Calculated properties

When a freestanding (101)-oriented tetragonal ZrO2 (P42/nmc) thin film with a thickness of 6 cation layers (indexed on a 3.6 × 3.6 × 5.2 Å cell, 1×2 cell, bare, doped with 2 Y for Zr and 1 O vacancy per 91 Å² cell, dopants in the second cation layer) is calculated with r²SCAN+rVV10 (remark: not checked against measurements), the mean doping-induced bond-vector change in cation layer 1 from the dopant-side face is 0.37 Å, the mean doping-induced bond-vector change in cation layer 2 from the dopant-side face is 0.22 Å, the mean doping-induced bond-vector change in cation layer 3 from the dopant-side face is 0.09 Å, the mean doping-induced bond-vector change in cation layer 4 from the dopant-side face is 0.04 Å, the mean doping-induced bond-vector change in cation layer 5 from the dopant-side face is 0.02 Å and the mean doping-induced bond-vector change in cation layer 6 from the dopant-side face is 0.02 Å.
We ran LAK on r²SCAN geometries on an O atom (bonded to 3 In and 1 Ga; 3.57 Å from the defect) at an O vacancy (charge +2; the missing O was bonded to 3 In; nearest metals In at 1.8 Å, In at 2.1 Å, In at 2.5 Å, In at 3.3 Å and Ga at 3.3 Å) in amorphous In-Ga oxide (In:Ga = 2:1) (remark: such values missed their lab check; a learned potential made the glass; includes a lasting rearrangement of the glass) and found that its nuclear quadrupole coupling constant C_Q of ¹⁷O is 0.92 MHz.
When a Mo_i center in ordered Mg0.25Zn0.75Se (space group #215) (an ordered alloy) is calculated with HSE06 (remark: a lower state may be missing; this method missed its lab check), the most positive stable charge is 3 e and the lowest stable charge state q is 0.00 e.
We ran harmonic transition-state theory on r²SCAN+rVV10//rev-vdW-DF2 on the reaction SiH3N(CH3)2* → N(CH3)2* + SiH3* on Co/Si-terminated CoSi(100) precovered with 3.2 Me-amd per nm² (1.56 nm² cell, Me-amd: N,N'-dimethylacetamidinate) (remark: the same calculation in rev-vdW-DF2 missed its lab check on clean surfaces' barriers; it may split as it lands; the layer has a lower arrangement that the search missed; the energy of spin polarization is rev-vdW-DF2's; only an estimate, as no saddle converged; the slab's lower magnetic state isn't used; may be too fast, as any rise to the separated fragments isn't counted) and found that its log10(k_1/s⁻¹), forward step, T = 200 °C is -7.4, its log10(k_1/s⁻¹), forward step, T = 300 °C is -3.7 and its log10(k_1/s⁻¹), forward step, T = 400 °C is -1.1.
When the step in which adsorbed HCOOH and adsorbed F react to give adsorbed HCOO and adsorbed HF on Pt(111) is calculated with optB88-vdW//rev-vdW-DF2 (remark: the same calculation in rev-vdW-DF2 missed its lab check; a lower minimum lies just before the saddle; the top lies below the separated reactants or products), the E_a relative to separately adsorbed reactants is -0.35 eV.
We ran PBEsol on HSE06 geometries on an N vacancy (charge +1; 5.3 Å into the amorphous Si3N4 from the interface at the N face (000-1) of GaN; nearest its centre are Si at 1.4 Å, Si at 2.0 Å and N at 2.3 Å) in a stack of GaN capped with Si3N4 on its polar surfaces (remark: atoms' shifts narrowly missed their lab check; one small model of the interface; includes a wider rearrangement of the stack; atoms move off their sites; a bond of the stack has broken) and found that its initial-state N 1s core-level shift (CLS) in binding energy due to the defect for a single atom at 2.9 Å from its centre (3rd highest in value of 3 inequivalent sites there) is -0.10 eV, its initial-state N 1s core-electron binding energy shift (ΔCEBE) induced by the defect on one atom lying 2.9 Å from its centre, the 2nd of 3 classes at that radius from highest to lowest value is 0.31 eV, its defect-induced N 1s core-level binding energy shift (initial-state approximation, single atom at 2.9 Å from the defect centre, highest-valued of 3 groups there) is 0.51 eV, its initial-state Si 2p core-electron binding energy shift (ΔCEBE) induced by the defect on one atom lying 3.0 Å from its centre, the lower in value of 2 classes at that radius is -0.22 eV, its defect-induced initial-state Si 2p binding-energy shift for one atom 3.0 Å from the defect center (higher-valued of 2 site types at that distance) is 0.19 eV and its initial-state N 1s core-electron binding energy shift (ΔCEBE) induced by the defect on one atom lying 3.1 Å from its centre, the lower in value of 2 classes at that radius is -0.23 eV.
We ran rev-vdW-DF2 on the bond scission N2H4(a) → NH2NH(a) + H(a) on Ru(10-15) with an ethylbenzene adlayer of 1.8 molecules/nm² (1.69 nm² cell, PhEt: ethylbenzene) (remark: this method missed its lab check on clean surfaces' barriers) and found that its reaction barrier measured from the adsorbed reactant is 0.62 eV and its reverse barrier height, E_b,rev, from products at infinite separation on the surface is 1.42 eV.
When the reaction H2S → SH* + H* (dissociative adsorption) on bare HfO2(-111) (monoclinic) (1.31 nm² cell) is calculated with r²SCAN+rVV10, the TS bond length of the new H-O bond is 1.50 Å, the TS bond length of the new S-Hf bond is 2.75 Å, the saddle-point distance R(H···S) of the bond broken in the reaction is 1.47 Å and the lower bound on the magnitude of the TS imaginary frequency is 201 cm⁻¹.
When the F_O-La_Al complex in α-alumina (charge 0, spin 1/2, about C1 symmetry, nucleus: Al with 5 O at 1.81 to 2.03 Å, with the most spin) is calculated with HSE06 (remark: this charge is never the stable one), the ²⁷Al C_Q is -11.2 MHz, the nuclear quadrupole coupling asymmetry η is 0.23, the atomic spin population (Voronoi partitioning) is 0.330 electrons, the s-orbital spin population in the atom's PAW sphere is 0.072 electrons, the p-orbital spin population in the atom's PAW sphere is 0.071 electrons and the d contribution to the site's PAW-sphere spin magnetisation is 0.021 electrons.
We ran r²SCAN-D4/SMD//B3LYP-D4 on Si–O bond cleavage in the silicon oxynitride cluster model Si(OH)3-OSi(NH2)3 by HF in aqueous solution (3 further explicit waters, etchant at 1 mol/L, associative path) (remark: this method missed its lab check) and found that its overall free-energy barrier ΔG‡ (25 °C, largest climb from the reactants or any earlier minimum) is 44.5 kJ/mol and its log10 of the Eyring rate constant per bond (s⁻¹) at 25 °C and 1 M etchant is 5.0.
When a neutral Ga atom on Si's site in clean Si(001)-(2×1) with a top layer of As (2.36 nm² cell) is calculated with rev-vdW-DF2//r²SCAN+rVV10 (remark: r2SCAN+rVV10 missed its lab check), the segregation energy to the 2nd atomic layer from the 9th (negative = energetically favored) is -0.38 eV, the segregation energy to the 3rd atomic layer from the 9th, between the dimer rows (negative = energetically favored) is -0.21 eV, the segregation energy to the 4th atomic layer from the 9th, between the dimer rows (negative = energetically favored) is -0.11 eV, the segregation energy from the ninth to the fourth atomic layer (under a dimer row), negative if favourable is 0.14 eV and the segregation energy from the ninth to the sixth atomic layer, negative if favourable is -0.01 eV.
We ran r²SCAN on (10-10) cleavage of IrAl3 intermetallic (space group #194) (Na3As-type structure, a cut that shares one atomic plane's atoms between the two sides, with Al outermost on both sides) (remark: this cut was chosen for its relaxed work, and a flat one may break fewer bonds) and found that its decohesion energy without relaxation at a separation of 0.15 Å beyond the equilibrium interplanar spacing is 0.107 J m⁻², its decohesion energy without relaxation at a separation of 0.3 Å beyond the equilibrium interplanar spacing is 0.352 J m⁻², its decohesion energy without relaxation at a separation of 0.45 Å beyond the equilibrium interplanar spacing is 0.651 J m⁻², its decohesion energy without relaxation at a separation of 0.6 Å beyond the equilibrium interplanar spacing is 0.960 J m⁻², its decohesion energy without relaxation at a separation of 0.8 Å beyond the equilibrium interplanar spacing is 1.340 J m⁻² and its decohesion energy without relaxation at a separation of 1.05 Å beyond the equilibrium interplanar spacing is 1.728 J m⁻².
We ran HISS on V_Si near the SiO2/Si(111) interface (0.7 Å into the Si from interface 2, at a site bonded to 1 O + 3 Si) (remark: one site in one model; one charge is only metastable; the same calculation in HSE06 missed its lab check) and found that its -1/-2 CTL with respect to the VBM of Si is 1.81 eV.
When interstitial hydrogen close to the interface of o-Hf0.5Zr0.5O2(100) with amorphous Al2O3 (6.5 Å into the orthorhombic Hf0.5Zr0.5O2 from interface 1, bonded to 1 O at charge +1, bonded to 1 Hf + 1 Zr at charge -1, Fermi level at the VBM of orthorhombic Hf0.5Zr0.5O2, against H2 molecules) is calculated with HISS (remark: one site in one model; the H stays a proton, with its electrons on the stack's own atoms; not checked against measurements), the defect formation energy in charge state 0 is 2.68 eV.
We ran HSE06+D3(BJ)//r²SCAN+rVV10 on a 6-atom Au nanocluster on a single-layer 1T-PtSe2 nanosheet (unreacted with the surface) (remark: the same calculation in r2SCAN+rVV10 missed its lab check; the flat form isn't level) and found that its total energy difference, heaped or upright configuration minus flat-lying configuration is 0.02 eV.
We ran r²SCAN-D4/SMD//B3LYP-D4 on the aqueous cleavage of the Si-N bond of SiF3-NHSi(OH)3 (a cluster model of silicon nitride) by F⁻ (3 further explicit waters, etchant at 1 mol/L, associative path) (remark: this method missed its lab check; the change with temperature is unreliable; ωB97M-V's Si-N barriers are far below those from measured etch rates) and found that its log10 of the Eyring rate constant per bond (s⁻¹) at 80 °C and 1 M etchant is 7.3.
We ran harmonic transition-state theory on optB88-vdW//rev-vdW-DF2 on the elementary step CH3OH* → CH3* + OH* on the Mo(110) surface precovered by acetylacetonate (2.3 per nm²) (1.75 nm² cell, acac: acetylacetonate) (remark: the same calculation in rev-vdW-DF2 missed its lab check on clean surfaces' barriers; the layer rearranges into a lower form than its reference; the layer has a lower arrangement that the search missed; the barrier may be too low, as DFT didn't follow the whole path) and found that its log10 of the reverse reaction rate per site in s⁻¹ at unit coverages and 300 °C is -10.7.
We ran PBEsol on a 3-atom Re nanocluster on the clean (10-10) face of wurtzite-type ZnO (lowest form found, unreacted with the surface) (remark: the same calculation in r2SCAN+rVV10 missed its lab check; rests on an intact structure that is metastable against reacting with the surface) and found that its energy per atom to break the cluster up completely into isolated adatoms on the surface is 2.94 eV, its per-atom energy with the bulk metal as zero is 3.80 eV and its E_b/n relative to isolated gas-phase atoms (positive = bound) is 4.99 eV.
We ran HSE06 ΔSCF on an O atom (bonded to 1 Al at 1.71 Å and 1 Hf at 1.95 Å with an angle of 152°; 3.2 Å from the defect's centre; 0.4 Å into the amorphous HfO2 from the interface) at an O vacancy with added F (charge +1; 0.1 Å into the amorphous Al2O3 from the interface) in a stack of amorphous HfO2 on amorphous Al2O3 (remark: atoms' shifts narrowly missed their lab check; one small model of the interface; includes a wider rearrangement of the stack; atoms move off their sites) and found that its ΔBE (O 1s, same atom, with defect minus without) is -0.88 eV.
We ran HSE06 on r²SCAN geometries on an O atom (bonded to 1 Ga and 3 Zn; 2.85 Å from the defect) at interstitial H (charge +1; as a hydroxyl; nearest metals Zn at 2.3 Å, Ga at 2.5 Å, Ga at 2.6 Å, In at 2.6 Å and In at 2.9 Å) in a-InGaZnO (In:Ga:Zn = 2:1:3) (remark: such values missed their lab check; a learned potential made the glass) and found that its nuclear quadrupole coupling constant C_Q of ¹⁷O is -2.94 MHz.
When Cl on Si's site near Si on Ti's site in titanium disilicide (space group #70) (with a the shortest axis and c the longest) is calculated with RPBE (remark: not checked against measurements), the formation energy relative to that of off-center Cl on Ti's site is -0.54 eV.
When an O atom (bonded to 1 In and 3 Ga; 2.87 Å from the defect) at an O vacancy holding one H (charge -1; as H on metal; the missing O was bonded to 1 In and 2 Ga; nearest metals Ga at 1.7 Å, Ga at 1.9 Å, In at 2.2 Å, In at 3.2 Å and Ga at 3.5 Å) in amorphous In-Ga oxide (In:Ga = 1:2) is calculated with HSE06 on r²SCAN geometries (remark: such values missed their lab check; a learned potential made the glass; the structure isn't a minimum in HSE06; metals trap two of the electrons, and in HSE06 such forms are almost never as stable as charge +1), the nuclear quadrupole coupling constant C_Q of ¹⁷O is -1.32 MHz.
When the etch step (*Si)2(*SiCl)SiCl + CF3(g) → (*Si)2SiCl(CF3) + *SiCl• (CF3• breaking the Si-Si dimer bond) on dimerized Si(100)-(2×1) with one terminal Si-Cl bond per dimer atom (1.18 nm² cell) is calculated with r²SCAN+rVV10 (remark: this method missed its lab check on barriers; a lower path may exist; semilocal DFT tends to lower or remove radicals' barriers), the activation barrier relative to the adsorbed reactants is 0.76 eV, the saddle-point energy relative to the separated-reactant asymptote is 0.58 eV, the backward barrier is 0.86 eV and the largest energy rise from any state to a later one on the reaction profile (overall barrier) is 0.76 eV.
When the Mg_Si-Ti_Si complex in 4H-silicon carbide (in its lowest form at each charge) is calculated with HSE06 (remark: not checked against measurements), the ΔE^f (q = -2, E_F = E_v, hydrostatic, ΔV/V_0 = -1.5%) is 292 meV, the ΔE^f (q = -2, E_F = E_v, hydrostatic, ΔV/V_0 = +1.5%) is -288 meV, the strain-induced shift in formation energy under -2% in-plane biaxial strain on (001), q = -2, E_F = E_VBM is 540 meV, the strain-induced shift in formation energy under +2% in-plane biaxial strain on (001), q = -2, E_F = E_VBM is -939 meV, the strain-induced shift in formation energy for the lowest-energy defect orientation, uniaxial stress along [100], -1% strain, q = -2, E_F = E_VBM is -28 meV and the strain-induced shift in formation energy for the lowest-energy defect orientation, uniaxial stress along [100], +1% strain, q = -2, E_F = E_VBM is -241 meV.